[rev-vdW-DF2] cyclo[CH2CH2CH2CH2CH] adsorbed on Mo/N-terminated β-Mo2N(001) (remark: this method missed its lab check): formation energy (against CH4(g) and H2(g)) = 3.09 eV
[r2SCAN] interstitial O2 in amorphous In-Ga-O (In:Ga = 1:1), at a site beside a void where it rests at charge 0 as a triplet O2 molecule, with O bonded to no metal, and O bonded to no metal, Fermi level at the conduction band minimum, against O2 gas (remark: a learned potential made the glass; not checked against measurements, and a related check on crystals missed; without dispersion; one site in one model; includes a lasting rearrangement of the glass): formation energy (charge -2) = -0.60 eV
[HISS] missing O atom near the interface of noncrystalline SiO2 with the β-Ga2O3(-201) surface, 1.4 Å into the amorphous SiO2 from interface 1, at a site bonded to 2 Si, Fermi level at the VBM of β-Ga2O3, against O2 molecules (remark: one site in one model; not converged with the cell's size; not checked against measurements): formation energy (charge +2) = -1.87 eV
[RPBE//rev-vdW-DF2] Al(acac) adsorbed on Mo(321), acac: acetylacetonate (remark: the same calculation in rev-vdW-DF2 missed its lab check): formation energy (against Al(s), CH4(g), H2O(g) and H2(g)) = 3.14 eV
[rev-vdW-DF2] Ru(acac)(CO) adsorbed on Ru(10-11), acac: acetylacetonate (remark: this method missed its lab check): formation energy (against Ru(s), CH4(g), H2O(g) and H2(g)) = 4.56 eV
[r2SCAN] H_i close to the Si(001)–HfO2 boundary, 0.9 Å into the Si from interface 1, the upper (001) face of Si against HfO2, bonded to 1 O at charge +1, bonded to 1 Si at charge -1, Fermi level at the VBM of Si, against H2 molecules (remark: one site in one model; not checked against measurements): formation energy (charge 0) = 1.41 eV, formation energy (charge -1) = 1.01 eV
[HISS] interstitial F in amorphous In-Ga-Zn oxide (In:Ga:Zn = 2:3:1), at a site where it rests at charge -1 as a fluoride ion, with F bonded to Ga at 1.90 Å, In at 2.32 Å, In at 2.39 Å, Fermi level at the conduction band minimum, against ½F2 (remark: a learned potential made the glass; not checked against measurements; one site in one model): formation energy (charge -1) = -3.44 eV
[HISS] O-site Cl dopant in low-density a-InGaZnO4 (5.24 g/cc), at an O site originally bonded to Ga at 1.82 Å, Zn at 1.90 Å, In at 2.11 Å, Fermi level at the conduction band minimum, against ½Cl2 and ½O2 (remark: a learned potential made the glass; not checked against measurements; one site in one model; the ion has left its site, so it's more like an interstitial near a neutral vacancy): formation energy (charge -1) = 2.12 eV
[r²SCAN+rVV10//rev-vdW-DF2] SiH2N(CH3)2 adsorbed on Si-terminated ZrSi2(021) (axes c < a < b) (remark: the same calculation in rev-vdW-DF2 missed its lab check): formation energy (against CH4(g), NH3(g), SiH4(g) and H2(g)) = 0.39 eV
[RPBE//rev-vdW-DF2] W(CH3)Cl4 adsorbate on W(110) (remark: the same calculation in rev-vdW-DF2 missed its lab check): formation energy (against W(s), CH4(g), HCl(g) and H2(g)) = -2.68 eV
[RPBE//rev-vdW-DF2] CHC(O)CF(O)O adsorbate on Cu(111) (remark: the same calculation in rev-vdW-DF2 missed its lab check): formation energy (against CH4(g), H2O(g), HF(g) and H2(g)) = 8.93 eV
[RPBE//rev-vdW-DF2] Ti(NH3)Cl4 on N/Ti-terminated TiN(100) (remark: the same calculation in rev-vdW-DF2 missed its lab check): formation energy (against Ti(s), HCl(g), NH3(g) and H2(g)) = -7.32 eV